Computed values

ωB97M-V//r²SCAN+rVV10 run on hydroxylated monoclinic ZrO2(-111), with 4.5 bridging OH per nm², reaction HfI4 → HfI3* + I*, 1.33 nm² cell (remark: not checked against measurements) finished: ΔE_r for forming the adsorbed products from the non-interacting reactants = -3.70 eV
RPBE//r²SCAN+rVV10 run on originally bare TiN(100) in which 1.4 N per nm² were replaced by 3 F apiece, removal of one surface atom as TiF(g), 0.71 nm² cell (remark: not checked against measurements; an upper bound) finished: ΔE_rem (minimum over sites found, any ligands supplied by the surface) = 5.81 eV
r²SCAN on r²SCAN+rVV10 geometries run on bare RuAl(110) surface, C atom (bonded to 2 H, C and Ga, and to Ru of the surface) of intact adsorbed GaEt3, coverage 1.00 per nm² (remark: partly dissociated, with a bond stretched by over 18%; at best metastable, as a reacted form is lower) finished: ground-state partial charge on C from Bader analysis = -0.41 e, final-state partial charge on C from Bader analysis, including the charge of the core hole = -1.17 e, increase in the adsorbate's Bader electron population with the core hole (an overestimate of the charge transfer) = 0.58
HSE06 run on interstitial H near the interface of Al2O3 on Si(001), 6.4 Å into the amorphous Al2O3 from interface 2, the lower (001) face of Si against Al2O3, bonded to 1 O at charge +1, bonded to 2 Al at charge -1 (remark: one site in one model) finished: integrated spin density in charge state -1 = 0.00 μ_B, nearest-neighbour distance of the H atom (H–Al), q = -1 = 1.715 angstrom, atomic charge of H in the intrinsic atomic orbital basis, charge state -1 = -0.25 e